HSE06 + spin-orbit coupling predicts that Ba5P2O2 [Ima2] has an intrinsic thermopower at 900 K of -736 μV K⁻¹. r2SCAN + spin-orbit coupling predicts that Ba2Ca2BiSbS [I4mm] (remark: The undoped crystal's own electrons and holes change the coefficient by 10 μV/K or more up to 10¹⁸ per cm³ at 600 K and up to 10¹⁹ at 900 K, and the second set's often at heavier doping and lower temperature too. Those values hang on the gap, and on giving electrons and holes the same relaxation time. r2SCAN usually makes a gap too narrow. HSE06 gives these bands a gap of 0.56 eV) has an intrinsic thermopower at 300 K of -3 μV K⁻¹.